First-principles data

crystal; space group; system; method; remark; isotropic ¹³⁹La hyperfine coupling a [MHz]; axial ¹³⁹La hyperfine coupling b (A∥ = a + 2b) [MHz]
hexagonal lanthanum sesquioxide; -; Vac_La–Hf_La complex, charge -3, spin 1/2, about C1 symmetry, nucleus: La with 7 O at 2.38 to 2.82 Å, with the most spin; r²SCAN on HSE06 geometries; "not fully relaxed; probably depends on the cell's size; the isotropic part lacks core polarization"; 15.5; 6.93
HfZrO4; Pc; Ga on Hf's site next to La on Hf's site, polar orthorhombic phase, Hf and Zr in alternate (001) planes, charge -1, spin 1/2, about C1 symmetry, nucleus: La with 8 O at 2.31 to 2.93 Å, part of the defect, 4.48 Å from the atom with the most spin; DD-PBE0 on HSE06 geometries; "this charge is never the stable one; the isotropic part lacks core polarization"; 81.2; 24.0